{"compound": "the gas-phase dissociation Mo(CO)4(PH3)⁺ → Mo(CO)4 + PH3⁺", "method": "ωB97M-V//ωB97X-D3(BJ)", "remark": "not checked against measurements; far from the other functionals", "dissociation energy at 0 K [eV]": 3.78}
{"compound": "gas-phase dissociation BH2(tBu)⁺ (rearranged) → BH(tBu) + H⁺", "method": "ωB97M-V//ωB97X-D3(BJ)", "remark": "not checked against measurements", "dissociation energy at 0 K [eV]": 8.85}
{"compound": "I atom loss from gas-phase SiBr2I⁻ to give SiBr2⁻", "method": "ωB97M-V//ωB97X-D3(BJ)", "remark": "not checked against measurements", "dissociation energy at 0 K [eV]": 3.16}
{"compound": "dissociation of gaseous InHI2⁺ into InHI and I⁺", "method": "ωB97M-V//ωB97X-D3(BJ)", "remark": "not checked against measurements", "dissociation energy at 0 K [eV]": 3.98}
{"compound": "gas-phase dissociation GaCl2(dmp)⁺ → GaCl2 + dmp⁺ (rearranged)", "system": "dmp: 3-dimethylaminopropyl", "method": "ωB97M-V//ωB97X-D3(BJ)", "remark": "not checked against measurements", "dissociation energy at 0 K [eV]": 0.57}
{"compound": "gas-phase dissociation CF3OH⁺ → CF3O⁺ (much stretched) + H", "system": "parent molecule: trifluoromethanol", "method": "ωB97M-V//ωB97X-D3(BJ)", "remark": "not checked against measurements; DFT may falsely share the charge between the ion's pieces", "dissociation energy at 0 K [eV]": 4.95}
{"compound": "gas-phase dissociation SnF4(NH3)⁻ → SnF3(NH3)⁻ (as loosely held pieces) + F", "method": "ωB97M-V//ωB97X-D3(BJ)", "remark": "not checked against measurements", "dissociation energy at 0 K [eV]": 2.69}
{"compound": "dissociation of gaseous SnH2Cl2⁺ into SnHCl2 and H⁺", "method": "ωB97M-V//ωB97X-D3(BJ)", "remark": "not checked against measurements", "dissociation energy at 0 K [eV]": 5.82}
{"compound": "loss of SiH3 from gas-phase Si2H5⁺ to form SiH2⁺", "method": "ωB97M-V//ωB97X-D3(BJ)", "remark": "not checked against measurements", "dissociation energy at 0 K [eV]": 3.85}
{"compound": "gas-phase dissociation SiCl2(OMe2)⁺ → SiCl2⁺ + Me2O", "method": "ωB97M-V//ωB97X-D3(BJ)", "remark": "not checked against measurements", "dissociation energy at 0 K [eV]": 2.51}
{"compound": "gas-phase dissociation SiH3(SMe)⁻ (in loosely held pieces) → SiH3⁻ + SMe", "method": "ωB97M-V//ωB97X-D3(BJ)", "remark": "not checked against measurements; the ion is at best metastable", "dissociation energy at 0 K [eV]": 2.06}
{"compound": "splitting of BF(NH2)⁺ in vacuum into neutral BF and the NH2 cation", "method": "ωB97M-V//ωB97X-D3(BJ)", "remark": "not checked against measurements", "dissociation energy at 0 K [eV]": 7.33}
{"compound": "the gas-phase dissociation TiClBr⁺ → TiCl + Br⁺", "method": "ωB97M-V//ωB97X-D3(BJ)", "remark": "not checked against measurements", "dissociation energy at 0 K [eV]": 7.88}
{"compound": "unimolecular decomposition of the free BiI cation to I + Bi⁺", "method": "ωB97M-V//ωB97X-D3(BJ)", "remark": "not checked against measurements; an atom's spin-orbit lowering may be too small", "dissociation energy at 0 K [eV]": 1.44}
{"compound": "gas-phase dissociation (CF3)2C=CH2⁻ → CF3CCH2⁻ + CF3", "system": "parent molecule: hexafluoroisobutene", "method": "ωB97M-V//ωB97X-D3(BJ)", "remark": "not checked against measurements", "dissociation energy at 0 K [eV]": 3.07}
{"compound": "the gas-phase dissociation InMe2(CF3)⁺ → InMe2 + CF3⁺", "method": "ωB97M-V//ωB97X-D3(BJ)", "remark": "not checked against measurements", "dissociation energy at 0 K [eV]": 3.28}
{"compound": "formation of HfHF2⁺ by gas-phase elimination of atomic H from the rearranged molecular ion HfH2F2⁺", "method": "ωB97M-V//ωB97X-D3(BJ)", "remark": "not checked against measurements", "dissociation energy at 0 K [eV]": 1.70}
{"compound": "C2H5Br⁺(g) → CH2BrCH2⁺(g, rearranged) + H(g)", "system": "parent molecule: bromoethane", "method": "ωB97M-V//ωB97X-D3(BJ)", "remark": "not checked against measurements", "dissociation energy at 0 K [eV]": 1.68}
{"compound": "the gas-phase dissociation BCl2(Me-amd)⁻ → BCl(Me-amd) + Cl⁻", "system": "Me-amd: N,N'-dimethylacetamidinato", "method": "ωB97M-V//ωB97X-D3(BJ)", "remark": "not checked against measurements", "dissociation energy at 0 K [eV]": 1.01}
{"compound": "the gas-phase dissociation SnBr2⁻ → SnBr⁻ + Br", "method": "ωB97M-V//ωB97X-D3(BJ)", "remark": "not checked against measurements", "dissociation energy at 0 K [eV]": 3.60}
{"compound": "the gas-phase dissociation Co(CO)(NO)(NCMe)⁺ → Co(CO)(NO) + MeCN⁺", "system": "NCMe: acetonitrile", "method": "ωB97M-V//ωB97X-D3(BJ)", "remark": "not checked against measurements; spin-contaminated", "dissociation energy at 0 K [eV]": 6.72}
{"compound": "loss of Br⁻ from gaseous InH2Br⁻ to give InH2", "method": "ωB97M-V//ωB97X-D3(BJ)", "remark": "not checked against measurements", "dissociation energy at 0 K [eV]": 1.50}
{"compound": "gas-phase dissociation SbHMe⁺ → SbMe⁺ + H", "method": "ωB97M-V//ωB97X-D3(BJ)", "remark": "not checked against measurements", "dissociation energy at 0 K [eV]": 2.52}
{"compound": "gas-phase F-loss channel [C2F3]⁺ → [C2F2]⁺ + F", "system": "parent molecule: trifluorovinyl radical", "method": "ωB97M-V//ωB97X-D3(BJ)", "remark": "not checked against measurements; a ground state's spin is unsure", "dissociation energy at 0 K [eV]": 4.17}